Computed values

rev-vdW-DF2 gives the reaction of adsorbed Zn(C2H5) with adsorbed MoOF4 to form adsorbed Zn(C2H5)F and MoOF3 on Mo(110) (remark: this method missed its lab check; only an estimate, as no saddle converged) a barrier height from the separately adsorbed reactants of 0.99 eV. r²SCAN+rVV10//rev-vdW-DF2 predicts that the conversion of adsorbed CCHCHCHC and adsorbed oxygen into adsorbed CCHCCHC and adsorbed OH on Ru(0001) (remark: the same calculation in rev-vdW-DF2 missed its lab check; the barrier may be too low, as DFT didn't follow the whole path) has a barrier height from the separately adsorbed reactants of 2.64 eV. RPBE//rev-vdW-DF2 gives c-[CCCH2CHCHCHCH2CH]* + O* → c-[CCCH2CHCHCCH2CH]* + OH* on Rh(211) a barrier height from the separately adsorbed reactants of 2.19 eV. rev-vdW-DF2 gives the conversion of adsorbed CH2CHC and adsorbed oxygen into adsorbed CHCHC and adsorbed OH on Ir(111) (remark: this method missed its lab check) a barrier height from the separately adsorbed reactants of 1.38 eV.